mBJ predicts that HfLi₈O₆ (#148) (on the lattice of Li8CeO6) has a hole mass (harmonic mean over directions) of 2.872 m_e.

r²SCAN gives ScLaSi₂O₇ (#5) (+2.4% biaxial strain in the (010) plane, other dimensions held) a hole mass (harmonic mean over directions) of 2.525 m_e, an energy relative to the unstrained cell of 15.06 meV/atom and a mean in-plane stress, positive in tension of 7.901 GPa.

mBJ predicts that LiSnNO (Pca21) has a hole mass (harmonic mean over directions) of 1.243 m_e.

r²SCAN gives rock-salt RbH (+1.5% biaxial strain in the (001) plane) a hole mass (harmonic mean over directions) of 0.959 m_e.

WC predicts that InGaAl2AsP2Sb (Pm) (remark: doubtful: the gap is so narrow that the bands may be inverted) has a hole mass (harmonic mean over directions) of 0.152 m_e.

r²SCAN predicts that TlAgTeO₃ (#45) has a hole mass (harmonic mean over directions) of 4.160 m_e.

LDA predicts that Al₂GaInO₆ (#8) (-1.5% biaxial strain in the (010) plane) has a hole mass (harmonic mean over directions) of 2.529 m_e.

RPBE predicts that AgNa₃S₂ (#72) (remark: doubtful) has a hole mass (harmonic mean over directions) of 1.496 m_e.